* Sc₅Bi in Cmmm, (010)-oriented surface, 13.9 Å thick film: r²SCAN mean distance to the nearest neighbour 3.175 Å, distance between the film's outermost nuclei 11.95 Å, shortest distance between two atoms 3.155 Å
* LaScAgGa, (110)-oriented film, thickness ≈ 13 Å, In substituted for the outermost Ga: GGA-PBEsol mean distance to the nearest neighbour 2.919 Å, height between the outermost atoms 10.80 Å, distance from a replaced site to the nearest atom of the rest of the film 3.043 Å
* Ge5Si3C2 in Imm2, (010) surface, 5.4 Å film: r²SCAN mean distance to the nearest neighbour 2.114 Å, distance between the film's outermost nuclei 4.803 Å, shortest distance between two atoms 1.474 Å
* In₂GaPSb₂ in P3m1, (112̄0)-oriented surface, 6.5 Å thick film: r²SCAN mean distance to the nearest neighbour 2.601 Å, distance between the film's outermost nuclei 5.232 Å, shortest distance between two atoms 2.520 Å
* Sc₆IrSb₂ in P6̄2m, (101̄0)-oriented surface, 6.6 Å thick film: r²SCAN mean distance to the nearest neighbour 2.772 Å, distance between the film's outermost nuclei 4.692 Å, shortest distance between two atoms 2.640 Å
* Ba₃Ag₂Sn₂ in C2/m, (010)-oriented surface, 12.4 Å thick film: r²SCAN mean distance to the nearest neighbour 3.093 Å, distance between the film's outermost nuclei 10.10 Å, shortest distance between two atoms 2.778 Å
* CrRu₃ in Pmmn, (100)-oriented surface, 8.4 Å thick film: r²SCAN mean distance to the nearest neighbour 2.447 Å, distance between the film's outermost nuclei 6.213 Å, shortest distance between two atoms 2.404 Å
* Ti₂TaNb₃ in P1̄, (100)-oriented surface, 10.4 Å thick film: r²SCAN mean distance to the nearest neighbour 2.686 Å, distance between the film's outermost nuclei 9.387 Å, shortest distance between two atoms 2.556 Å
* lead hafnate in R3̄, (112̄0)-oriented surface, 11.0 Å thick film: r²SCAN mean distance to the nearest neighbour 2.082 Å, distance between the film's outermost nuclei 10.08 Å, shortest distance between two atoms 1.964 Å
* In2Ga4As3Sb3 in P31m, (10-10) surface, 19.1 Å film: r²SCAN mean distance to the nearest neighbour 2.530 Å, distance between the film's outermost nuclei 17.74 Å, shortest distance between two atoms 2.399 Å
* Ag₂CdGeSeTe₃ in Cm, (010)-oriented surface, 13.3 Å thick film: HSE mean distance to the nearest neighbour 2.582 Å, distance between the film's outermost nuclei 13.32 Å, shortest distance between two atoms 2.413 Å
* osmium ditelluride in Pnnm, (010)-oriented surface, 6.4 Å thick film: r²SCAN mean distance to the nearest neighbour 2.577 Å, distance between the film's outermost nuclei 5.062 Å, shortest distance between two atoms 2.532 Å